Calculated properties

Formula	Space group	Method	Theoretical band-gap energy [eV]
LaRhAgSn2	P4/nmm, No. 129	r2SCAN meta-GGA	0.0
PuCl3	P6_3/m, No. 176	HSE06 hybrid DFT	3.2
perovskite CeLuO3	-	HSE06 hybrid DFT	4.1
Ni(SO4)2	C2/m, No. 12	HSE06 hybrid DFT	1.8
CsPbLaO3	P2_1/m, No. 11	HSE06 hybrid DFT	3.8
C6N3S2F8	P-1, No. 2	r2SCAN+rVV10	0.9
La3ONSe2	C2/m, No. 12	HSE06 hybrid DFT	2.7
Rb2Ti(IO3)6	R-3, No. 148	r2SCAN meta-GGA	3.0
Cs3LiP2O7	C222_1, No. 20	HSE06 hybrid DFT	6.5
Ca3Pt2P3	Cmcm, No. 63	r2SCAN meta-GGA	0.0
C21H15ClO	Cc, No. 9	r2SCAN+rVV10	2.3
LiCu3HfSe4	P-43m, No. 215	HSE06 hybrid DFT	2.8
Hf7S12	P-1	HSE06 hybrid DFT	0.0
Ba4GaSb4	P42/nmc	HSE06 hybrid DFT	0.0
Sc2IBr2	C2/m	HSE06 hybrid DFT	1.0
AgBiCr4O14	I4, No. 79	GW (G0W0@r2SCAN)	3.4